BaCu6O4 [Pnna, orthorhombic], temperature: 300
functional: r2SCAN+U
lattice thermal conductivity along c at 300 K by the Boltzmann equation in r2SCAN+U: 1.01 W/(m K)

RbCuO2 [Cmcm], temperature: 300
functional: r2SCAN+U
lattice thermal conductivity along c at 300 K by the Boltzmann equation in r2SCAN+U: 12.64 W/(m K)